With r2SCAN ΔSCF on HSE06 geometries, we obtain for a Si atom (bonded to 2 O at 1.62 to 1.66 Å and 2 Si at 2.37 to 2.42 Å; 3.8 Å from the defect's centre; 2.1 Å into the Si from the interface) at a Si vacancy (charge -1; spin moment 1 μB; 2.1 Å into the Si from the interface) in a stack of SiO2/Si(001) at 1.5% biaxial tensile strain (remark: atoms' shifts narrowly missed their lab check; one small model of the interface; the mean of any spin-split line; atoms move off their sites; the frozen core made Si's shifts 12% too large in test molecules) a Si 2p core-level shift (CLS) referenced to the same atom in the defect-free cell of 0.52 eV. With PBEsol ΔSCF on r2SCAN geometries, we obtain for Ag on Si's site in 4H-SiC (P63mc) (4H polytype, charge -3, on the Si site with 4 C at 1.88 to 1.89 Å, atom: Si with 4 C at 1.79 to 1.91 Å, 3.2 Å from the defect) (remark: such values missed their lab check; the frozen core may make Si's shifts 10 to 20% too large) a Si 2p BE shift referenced to the same crystallographic site in the pristine host of -1.40 eV and a Si 2p core-level binding energy shift relative to the average over Si sites in the perfect crystal of -1.38 eV. With PBEsol ΔSCF on HSE06 geometries, we obtain for a Si atom (bonded to 4 O at 1.59 to 1.71 Å; 2.1 Å from the defect's centre; 1.7 Å into the amorphous SiO2 from the interface) at an O vacancy (charge +2; 0.3 Å into the amorphous Hf0.5Zr0.5O2 from the interface) in a stack of amorphous Hf0.5Zr0.5O2/amorphous SiO2 heterostructure (remark: atoms' shifts narrowly missed their lab check; one small model of the interface; includes a wider rearrangement of the stack; atoms move off their sites; the frozen core made Si's shifts 12% too large in test molecules) a Si 2p chemical shift from the average binding energy in the bulk-like region of the amorphous SiO2 in the absence of the defect of 1.31 eV, a ΔE_init(Si 2p) relative to the mean binding energy inside defect-free a-SiO2 of 1.49 eV and a final-state contribution to the Si 2p core-level shift relative to the mean line inside defect-free amorphous SiO2 of -0.18 eV. With PBEsol ΔSCF on HSE06 geometries, we obtain for a Si atom (bonded to 4 Si at 2.34 to 2.35 Å; 2.6 Å from the defect's centre; 7.5 Å into the Si from the interface) at interstitial H (charge -1; 7.3 Å into the Si from the interface) in a stack of fully strained Si0.5Ge0.5 epilayer on (001)-oriented silicon (remark: atoms' shifts narrowly missed their lab check; one small model of the interface; the frozen core made Si's shifts 12% too large in test molecules) a Si 2p core-level shift (CLS) referenced to the same atom in the defect-free cell of -0.41 eV, an initial-state contribution to the Si 2p core-level shift relative to the same atom without the defect of -0.38 eV and a core-hole screening contribution to the Si 2p shift with respect to the same atom in the absence of the defect of -0.03 eV. Calculations on a Si atom (bonded to 3 O at 1.59 to 1.83 Å and 1 N at 1.67 Å; 2.5 Å from the defect's centre; 1.2 Å into the amorphous SiO2 from the interface) at an O vacancy (charge +2; 0.2 Å into the amorphous SiO2 from the interface) in a stack of SiO2 on Si3N4 with r2SCAN ΔSCF on HSE06 geometries (remark: atoms' shifts narrowly missed their lab check; one small model of the interface; the defect has rebonded away from its first site; a final state kept from drawing electrons into an empty level; the frozen core made Si's shifts 12% too large in test molecules) yield a Si 2p core-level shift (CLS) referenced to the same atom in the defect-free cell of 1.96 eV. Calculations on a Si atom (bonded to 4 O at 1.62 to 1.65 Å; 2.8 Å from the defect's centre; 1.1 Å into the amorphous SiO2 from the interface) at an O vacancy with added H (charge +1; 1.0 Å into the amorphous InGaZnO4 from the interface) in a stack of amorphous SiO2 on amorphous InGaZnO4 (model 2) with r2SCAN ΔSCF on HSE06 geometries (remark: atoms' shifts narrowly missed their lab check; one small model of the interface; includes a wider rearrangement of the stack; the frozen core made Si's shifts 12% too large in test molecules) yield a Si 2p core-level shift (CLS) referenced to the same atom in the defect-free cell of 0.83 eV. With HSE06 ΔSCF, we obtain for a Si atom (bonded to 4 O at 1.58 to 1.84 Å; 3.2 Å from the defect's centre; 5.9 Å into the amorphous SiO2 from the other interface) at an O vacancy (charge +2; 4.6 Å into the amorphous SiO2 from the interface) in a stack of SiO2/4H-SiC(1-100) interface (remark: atoms' shifts narrowly missed their lab check; one small model of the interface; atoms move off their sites; the frozen core made Si's shifts 12% too large in test molecules; includes this model's interface dipole; not converged with the cell's size) a Si 2p core-level shift relative to the mean binding energy inside defect-free 4H-SiC of 4.80 eV. With HSE06 ΔSCF, we obtain for a Si atom (bonded to 3 O at 1.63 to 1.66 Å and 1 Si at 2.47 Å; 1.4 Å from the defect's centre; 5.7 Å into the amorphous SiO2 from the interface) at an O vacancy (charge 0; 4.9 Å into the amorphous SiO2 from the interface) in a stack of HfO2 (monoclinic, (001) orientation) on SiO2 (amorphous) (remark: atoms' shifts narrowly missed their lab check; one small model of the interface; the frozen core made Si's shifts 12% too large in test molecules) a Si 2p chemical shift from the average binding energy in the bulk-like region of the amorphous SiO2 in the absence of the defect of -0.42 eV. Calculations on a Si_{Al}-C_{As} pair in cubic aluminum arsenide (charge 0, atom: Si with 1 C at 1.90 Å and 3 As at 2.45 Å, part of the defect) with PBEsol ΔSCF on r2SCAN geometries (remark: such values missed their lab check; one k-point can split like atoms by about 0.3 eV; the frozen core may make Si's shifts 10 to 20% too large) yield a Si 2p BE shift referenced to the silicon-on-aluminum defect with charge +1 of -0.23 eV. Calculations on La on Zr's site next to a vacancy of O in ZrSiO4 (I41/amd) (charge -1, atom: Si with 3 O at 1.67 to 1.69 Å, 1.5 Å from the defect) with HSE06 ΔSCF on r2SCAN geometries (remark: such values missed their lab check; the frozen core may make Si's shifts 10 to 20% too large) yield a ΔBE(Si 2p) vs. defect-free bulk of -1.53 eV. Calculations on a Si atom (bonded to 4 O at 1.60 to 1.75 Å; 2.7 Å from the defect's centre; 2.7 Å into the amorphous SiO2 from the interface) at an O vacancy (charge +2; 4.3 Å into the amorphous SiO2 from the interface) in a stack of SiO2-covered GaN(1-100) with PBEsol ΔSCF on HSE06 geometries (remark: atoms' shifts narrowly missed their lab check; one small model of the interface; the frozen core made Si's shifts 12% too large in test molecules) yield a Si 2p chemical shift from the average binding energy in the bulk-like region of the amorphous SiO2 in the absence of the defect of 1.44 eV, a ΔE_init(Si 2p) relative to the mean binding energy inside defect-free a-SiO2 of 1.77 eV and a final-state contribution to the Si 2p core-level shift relative to the mean line inside defect-free amorphous SiO2 of -0.33 eV. Calculations on a Si atom (bonded to 4 O at 1.61 to 1.62 Å; 4.5 Å into the amorphous SiO2 from the interface) in a stack of SiO2 on diamond(111) with HSE06 ΔSCF (remark: atoms' shifts narrowly missed their lab check; one small model of the interface; the frozen core made Si's shifts 12% too large in test molecules) yield a ΔBE(Si 2p) vs. the amorphous SiO2 interior mean of 0.00 eV. Calculations on a Si atom (bonded to 2 O at 1.62 to 1.67 Å and 1 N at 1.75 Å; 1.4 Å from the defect's centre; 3.4 Å into the amorphous Si4O5N2 from the interface) at an O vacancy (charge 0; 4.7 Å into the amorphous Si4O5N2 from the interface) in a stack of Si(001)–Si4O5N2 interface with HSE06 ΔSCF (remark: atoms' shifts narrowly missed their lab check; one small model of the interface; the frozen core made Si's shifts 12% too large in test molecules; includes this model's interface dipole) yield a BE(Si 2p) − mean BE(Si 2p inside defect-free Si) of 2.85 eV. With HSE06 ΔSCF, we obtain for a Si atom (bonded to 4 N at 1.70 to 1.78 Å; 3.4 Å from the defect's centre; 3.2 Å into the amorphous Si3N4 from the interface at the N face (000-1) of Al0.25Ga0.75N) at an N vacancy (charge +1; 4.0 Å into the amorphous Si3N4 from the interface at the N face (000-1) of Al0.25Ga0.75N) in a stack of Si3N4 on the polar faces of Al0.25Ga0.75N (remark: atoms' shifts narrowly missed their lab check; one small model of the interface; the frozen core made Si's shifts 12% too large in test molecules) a Si 2p core-level shift (CLS) referenced to the same atom in the defect-free cell of 1.06 eV. With HSE06 ΔSCF, we obtain for a Si atom (bonded to 2 N at 1.74 to 1.76 Å and 2 Si at 2.29 to 2.43 Å; 1.0 Å from the defect's centre; 2.6 Å into the amorphous Si2N2O from the interface) at an N vacancy (charge -1; 3.2 Å into the amorphous Si2N2O from the interface) in a stack of Si(001)–Si2N2O interface (remark: atoms' shifts narrowly missed their lab check; one small model of the interface; the frozen core made Si's shifts 12% too large in test molecules; includes this model's interface dipole) a BE(Si 2p) − mean BE(Si 2p inside defect-free Si) of 1.16 eV. Calculations on a Si atom (bonded to 4 C at 1.86 to 1.91 Å; 3.6 Å from the defect's centre; 3.3 Å into the 4H-SiC from the interface at the Si face (0001) of 4H-SiC) at interstitial H (charge -1; 5.2 Å into the 4H-SiC from the interface at the Si face (0001) of 4H-SiC) in a stack of Al2O3/4H-SiC(0001) interface with PBEsol ΔSCF on HSE06 geometries (remark: atoms' shifts narrowly missed their lab check; one small model of the interface; the frozen core made Si's shifts 12% too large in test molecules) yield a Si 2p core-level shift (CLS) referenced to the same atom in the defect-free cell of -0.38 eV, an initial-state contribution to the Si 2p core-level shift relative to the same atom without the defect of -0.38 eV and a core-hole screening contribution to the Si 2p shift with respect to the same atom in the absence of the defect of 0.00 eV. With PBEsol ΔSCF on HSE06 geometries, we obtain for a Si atom (bonded to 2 H at 1.48 to 1.50 Å, 1 O at 1.65 Å and 1 Ge at 2.38 Å; bonded to the added H; 0.3 Å into the amorphous SiO2 from the Si0.75Ge0.25/SiO2 interface at the channel's lower face) at interstitial H (charge -1; 1.3 Å into the amorphous SiO2 from the Si0.75Ge0.25/SiO2 interface at the channel's lower face) in a stack of HfO2/SiO2/strained-Si0.75Ge0.25(001) stack (Si in-plane lattice parameter) (remark: atoms' shifts narrowly missed their lab check; one small model of the interface; the alloy is an ordered stand-in; the frozen core made Si's shifts 12% too large in test molecules) a Si 2p core-level shift (CLS) referenced to the same atom in the defect-free cell of -0.30 eV, an initial-state contribution to the Si 2p core-level shift relative to the same atom without the defect of -0.52 eV and a core-hole screening contribution to the Si 2p shift with respect to the same atom in the absence of the defect of 0.22 eV. Calculations on a Si atom (bonded to 1 H at 1.47 Å, 2 O at 1.62 to 1.76 Å and 1 Si at 2.31 Å; bonded to the added H; 0.2 Å into the Si0.75Ge0.25 from the interface) at interstitial H (charge +1; 0.4 Å into the amorphous SiO2 from the interface) in a stack of SiO2 on Si0.75Ge0.25(001) pseudomorphic to Si with PBEsol ΔSCF on HSE06 geometries (remark: atoms' shifts narrowly missed their lab check; one small model of the interface; the alloy is an ordered stand-in; includes a wider rearrangement of the stack; the frozen core made Si's shifts 12% too large in test molecules) yield a Si 2p XPS peak shift towards higher binding energy from the mean peak position inside defect-free Si0.75Ge0.25 of 2.44 eV, a Si 2p ΔBE (initial-state part, ref. mean BE inside Si0.75Ge0.25 without the defect) of 1.42 eV and a Si 2p final-state shift vs. the average peak position in the interior of the pristine Si0.75Ge0.25 of 1.02 eV. Calculations on a Si atom (bonded to 3 N at 1.73 to 1.77 Å and 1 Si at 2.63 Å; 1.3 Å from the defect's centre; 3.3 Å into the amorphous Si3N4 from the interface at the N face (000-1) of GaN) at an N vacancy (charge -1; 4.0 Å into the amorphous Si3N4 from the interface at the N face (000-1) of GaN) in a stack of Si3N4/GaN stack with interfaces on the polar GaN faces with HSE06 ΔSCF (remark: atoms' shifts narrowly missed their lab check; one small model of the interface; a bond of the stack has broken; the frozen core made Si's shifts 12% too large in test molecules) yield a Si 2p core-level shift (CLS) referenced to the same atom in the defect-free cell of -0.61 eV. With r2SCAN ΔSCF, we obtain for As on Ge's site next to Si on Ge's site in rutile GeO2 (P42/mnm) (charge +1, atom: Si with 6 O at 1.79 to 1.93 Å, part of the defect) (remark: such values missed their lab check; the frozen core may make Si's shifts 10 to 20% too large) a Si 2p BE shift referenced to the silicon-on-germanium defect with charge 0 of 0.32 eV, a Si 2p initial-state CLS vs. Si_Ge (q = 0) of 0.32 eV and a core-hole screening contribution to the Si 2p binding-energy shift with respect to substitutional Si_Ge with charge 0 of 0.00 eV. Calculations on a Si atom (bonded to 4 Si at 2.36 to 2.38 Å; 5.6 Å from the defect's centre; 1.7 Å into the Si from the Si/SiO2 interface at the channel's upper face) at interstitial H (charge 0; spin moment 1 μB; 1.4 Å into the amorphous SiO2 from the Si/SiO2 interface at the channel's upper face) in a stack of HfO2/SiO2 on Si(001) with HSE06 ΔSCF (remark: atoms' shifts narrowly missed their lab check; one small model of the interface; the mean of any spin-split line; the frozen core made Si's shifts 12% too large in test molecules) yield a BE(Si 2p) − mean BE(Si 2p inside defect-free Si) of -0.06 eV. Calculations on a Si atom (bonded to 1 O at 1.68 Å and 3 Si at 2.39 to 2.49 Å; 1.3 Å from the defect's centre; 0.3 Å into the Si from the Si/SiO2 interface at the channel's upper face) at an O vacancy (charge 0; 0.1 Å into the amorphous SiO2 from the Si/SiO2 interface at the channel's upper face) in a stack of ZrO2/SiO2 on Si(001) with HSE06 ΔSCF (remark: atoms' shifts narrowly missed their lab check; one small model of the interface; the frozen core made Si's shifts 12% too large in test molecules) yield a Si 2p core-level shift (CLS) referenced to the same atom in the defect-free cell of -0.65 eV. With r2SCAN ΔSCF, we obtain for a Si atom (bonded to 3 O at 1.65 to 1.70 Å and 2 W at 2.61 to 3.08 Å; 1.1 Å from the defect's centre; 2.4 Å into the amorphous SiO2 from the electrode's outer plane) at an O vacancy (1.7 Å into the amorphous SiO2 from the electrode's outer plane) in a stack of W(110)/a-SiO2/W(110) stack with 1.8 extra O atoms per nm² (remark: atoms' shifts narrowly missed their lab check; one small model of the interface; the stack has a lower, rebuilt form; the frozen core made Si's shifts 12% too large in test molecules) a Si 2p core-level shift (CLS) referenced to the same atom in the defect-free cell of -1.31 eV. With r2SCAN ΔSCF, we obtain for a H_{i}-Si_{Al} pair in rhombohedral perovskite lanthanum aluminate (charge 0, atom: Si with 6 O at 1.72 to 1.84 Å, part of the defect) (remark: such values missed their lab check; the frozen core may make Si's shifts 10 to 20% too large) a Si 2p BE shift referenced to the silicon-on-aluminum defect with charge +1 of -0.36 eV, a Si 2p initial-state CLS vs. Si_Al (q = +1) of -0.36 eV and a core-hole screening contribution to the Si 2p binding-energy shift with respect to substitutional Si_Al with charge +1 of 0.00 eV. Calculations on a Si atom (bonded to 3 O at 1.61 to 1.66 Å and 1 Si at 2.41 Å; 1.4 Å from the defect's centre; 5.3 Å into the amorphous SiO2 from the electrode's outer plane) at an O vacancy (4.1 Å into the amorphous SiO2 from the electrode's outer plane) in a stack of amorphous HfO2/amorphous SiO2 stack sandwiched between TiN(001) electrodes with 1.7 additional oxygen atoms/nm² with LAK ΔSCF on r2SCAN geometries (remark: atoms' shifts narrowly missed their lab check; one small model of the interface; the stack has a lower, rebuilt form; the shift's zero is unsure by a few tenths of an eV; the frozen core made Si's shifts 12% too large in test molecules) yield a Si 2p BE shift (reference: mean peak position in defect-free amorphous SiO2, 3–5.5 Å from the metal) of -0.16 eV. Calculations on a Si atom (bonded to 2 N at 1.76 to 1.79 Å and 2 Si at 2.32 to 2.52 Å; 1.1 Å from the defect's centre; 2.4 Å into the amorphous Si3N4 from the interface) at an N vacancy (charge -1; 2.2 Å into the amorphous Si3N4 from the interface) in a stack of Si(111)–Si3N4 interface with r2SCAN ΔSCF on HSE06 geometries (remark: atoms' shifts narrowly missed their lab check; one small model of the interface; the frozen core made Si's shifts 12% too large in test molecules) yield a Si 2p core-level shift (CLS) referenced to the same atom in the defect-free cell of -1.33 eV. Calculations on a Si_{Ga}-Be_{Ga} pair in monoclinic gallium oxide (charge 0, on the Ga site with 4 O at 1.84 to 1.87 Å, atom: Si with 4 O at 1.64 to 1.67 Å, part of the defect) with PBEsol ΔSCF on r2SCAN geometries (remark: such values missed their lab check; the frozen core may make Si's shifts 10 to 20% too large) yield a Si 2p BE shift referenced to the silicon-on-gallium defect with charge +1 of -0.39 eV. Calculations on Mg on B's site next to Si on B's site in BN (F-43m) (charge 0, atom: Si with 4 N at 1.64 to 1.69 Å, part of the defect) with PBEsol ΔSCF on r2SCAN geometries (remark: such values missed their lab check; the frozen core may make Si's shifts 10 to 20% too large) yield a Si 2p BE shift referenced to the silicon-on-boron defect with charge +1 of -0.82 eV.